compound & method & remark & result \\
\hline
cubic GaAs(111)A deposited on cubic GaP(111)B, fit 3 & r²SCAN+rVV10 & - & ideal work of adhesion 2.74 J/m2; shortest interatomic distance across the interface 2.35 Å; dipole-induced energy shift at the interface -0.74 eV \\
a-Hf$_{0.8}$Nb$_{0.2}$O$_{2.1}$–4H-SiC interface & dielectric-dependent PBE0 & a learned potential made the glass & calculated dielectric film band gap (E$_g$) 5.549 eV \\
Ca$_5$Ge$_3$ contact to SiGe(110) & r2SCAN meta-GGA & - & interfacial energy 0.34 J/m2 \\
cubic TmMg(100) deposited on tetragonal TiAl$_3$(001) & r²SCAN+rVV10 & - & ideal work of separation (W$_{sep}$) 2.76 J/m2; shortest interatomic distance across the interface 2.98 Å; contact potential -1.11 eV \\
α-silicon nitride-type Si$_3$N$_4$(0001)/Cd(0001) interface & r²SCAN+rVV10 & - & equilibrium interfacial distance d$_0$ 2.92 Å \\
I4/mmm Bi2O2Te(112) on P63/mmc InGaO3(0001) & r²SCAN+rVV10 & - & ideal work of separation (W$_{sep}$) 0.71 J/m2; shortest interatomic distance across the interface 2.23 Å; dipole-induced potential shift at the interface 0.21 eV \\
ilmenite-type CaSnO$_3$(0001) grown on SiO$_2$(101) [P4$_1$2$_1$2] & r²SCAN+rVV10 with HSE06 band edges & - & valence band offset ΔE$_v$ (positive if lower in SiO$_2$) 3.39 eV; conduction band offset ΔE$_c$ (positive if lower in SiO$_2$) 0.64 eV \\
hexagonal Re(10$\bar{1}$0) deposited on cubic SrMnO$_3$(111) & r²SCAN+rVV10 & - & shortest interatomic distance across the interface 2.00 Å; dipole-induced potential shift at the interface 0.79 eV \\